Simulation summary

Crystal  Space group  System  Theory  Remark  Defect formation energy [eV]
InGaN2  Amm2  neutral N vacancy (site 4 of 5), 32-atom cell, from the pure elements  HSE  doubtful: it includes the strain energy of another functional's geometry  3.05